Computed values

PBEsol predicts that CuSiSb2 in P4/mmm, tetragonal (at 4 gigapascals) (remark: doubtful) has a mean Fermi velocity of 10.23 10⁵ m/s.
PBE+D3(BJ) gives ordered Hf0.75Zr0.25Se2 in C2/m, monoclinic (biaxially strained by -2% in the (100) plane) a calculated band gap of 0.0 eV.
r2SCAN predicts that TaVMoC2 in R3m (+4.5% uniaxial strain along [1-100]) has a volume of 12 Å³/atom.
SCAN gives BiS2 in C2/m, monoclinic (+0.8% uniaxial strain parallel to [100]) a mean electron effective mass of 0.37 m_e.
AM05 predicts that YAu2Cd in Fm-3m (on the lattice of YAu2In) has a density of states within about 0.2 eV of the Fermi level of 0.530 states/eV per atom and a mean Fermi velocity of 7.246 10⁵ m/s.
GLLB-SC predicts that SnPtS4 in P2/m, monoclinic has a hole mass (harmonic mean over directions) of 0.535 m_e.
PET-OMat-S (machine-learned potential) predicts that Mn5FeSn2 in Amm2, orthorhombic (biaxially strained by -2.4% in the (010) plane) has a volume of 14 Å³/atom.
PBE+D3(BJ) gives ordered GaTe0.5Se0.5 in P63mc, hexagonal a bulk modulus of 29 GPa.
rigid-ion Morse (force field) predicts that MgZnO2 in Pmn21 has a volume of 12 Å³/atom.
r2SCAN predicts that NbTi2W3N6 in P3m1, trigonal (at 10 gigapascals) has a change in volume of -2.698 %.
PET-OMat-S (machine-learned potential) gives Ni3CuAl4 in P4/mmm, tetragonal (-1.5% uniaxial strain parallel to [001]) an energy relative to the unstrained cell of 0.717 meV/atom and a uniaxial stress, positive in tension of -1.340 GPa.
HSE06@PBE predicts that ordered Mg0.375Zn0.625O in Pm, monoclinic has a calculated smallest direct gap of 3.233 eV.
PBE gives KLaSn2O6 in P4/mmm, tetragonal (remark: without LO-TO splitting) a highest zone-center phonon frequency of 704 cm-1.
r2SCAN gives BaSrZr2O6 in Imm2, orthorhombic (-1.2% uniaxial strain parallel to [001]) a volume of 14 Å³/atom.
MS2 predicts that TlSe in Fm-3m, cubic (remark: doubtful: it includes the strain energy of another functional's geometry) has an energy relative to the I4/mcm structure of 26.76 meV/atom.
PBE predicts that TiTaRu2 in Fm-3m, cubic (at 6 gigapascals) (remark: doubtful) has a density of states within about 0.2 eV of the Fermi level of 0.829 states/eV per atom.
PBEsol predicts that ordered Si1.5Ge0.5C in Pmm2, orthorhombic (+1.6% biaxial (010) strain at constant perpendicular cell length) has a density of states within about 0.4 eV of the Fermi level of 0.147 states/eV per atom.
PBE predicts that Hf3V2CN4 in R3m has a volume of 11 Å³/atom.
r2SCAN+rVV10 gives CaPbTi2O5S in Amm2, orthorhombic (at 10 gigapascals) a volume of 13 Å³/atom.
PBEsol predicts that CaZrPd2Pb in Cmmm, orthorhombic (at 3 gigapascals) has a density of states within about 0.2 eV of the Fermi level of 0.504 states/eV per atom.
GW (G0W0 from PBE) predicts that zinc blende SiC has a calculated smallest direct gap of 5.631 eV. In experiments on it, the smallest direct gap is 6.0 eV (cubic, 300 K).
PET-OMat-S (machine-learned potential) predicts that SnSi2 in I4/mmm, tetragonal has an energy relative to the Cm structure of 249.0 meV/atom.
WC predicts that W3Mn3Pt2 in P-6m2 has a density of states within about 0.2 eV of the Fermi level of 0.942 states/eV per atom.
MACE-MPA-0 (machine-learned potential) predicts that In4PAs2Sb in Pmm2, orthorhombic has a shear modulus (Hill average) of 20.26 GPa, a Young's modulus (Hill average) of 53.70 GPa, a Poisson's ratio (Hill average) of 0.325, a Vickers hardness (empirical estimate) of 3.059 GPa, a longitudinal speed of sound in a polycrystal of 3.880 km/s and a transverse speed of sound in a polycrystal of 1.974 km/s.
LDA gives ZrIr4Ga in F-43m, cubic a volume of 16 Å³/atom.
PBE predicts that ordered Ga0.5Al0.5N in P3m1, trigonal (biaxially strained by +1% in the (0001) plane) has a calculated band gap of 2.7 eV.
PBE predicts that ordered In0.2Ga0.8P in Imm2, orthorhombic (+4.5% uniaxial strain parallel to [100]) has a hole mass (harmonic mean over directions) of 0.174 m_e, an energy relative to the unstrained cell of 14.57 meV/atom and a uniaxial stress, positive in tension of 4.725 GPa.
rVV10 predicts that Hf5TiN6 in P4/mmm has a density of states within about 0.4 eV of the Fermi level of 0.336 states/eV per atom.
GFN1-xTB (tight binding) predicts that zinc blende AlP in F-43m, cubic (biaxially strained by -2.4% in the (110) plane) (remark: without LO-TO splitting) has a highest zone-center phonon frequency of 400 cm-1. Measurements on unstrained AlP (F-43m) find a zone-centre TO phonon of 13.2 THz.
MACE-MPA-0+D3(BJ) (machine-learned potential) predicts that Sb2Te2S in R3m, rhombohedral has a lowest optical phonon at the zone centre (negative if imaginary) of 59.67 cm⁻¹.
PET-OMAD-S (machine-learned potential) gives TiSnS4 in Imma, orthorhombic (+2% uniaxial strain parallel to [100]) an energy relative to the unstrained cell of 2.073 meV/atom and a uniaxial stress, positive in tension of 1.547 GPa.
PET-OMAD-S (machine-learned potential) gives alpha-Ti in P63/mmc, hexagonal a lowest optical phonon at the zone centre (negative if imaginary) of 134.7 cm⁻¹.